First-principles data

Q: What does r²SCAN give for beta-Sr2SiO4 [P21/c]?
A: The binding energy of a hydrogen-like donor is 67.8 meV, the orbital radius of a hydrogen-like donor is 9.1 Å and the static permittivity that screens a point charge is 12.2.